formula & space group & experiment & functional & length of lattice vector a [Å] \\
\hline
rock-salt ZrC & Fm-3m & a = 4.698 Å (B1 (NaCl), MC_x) & PBEsol & 4.672 \\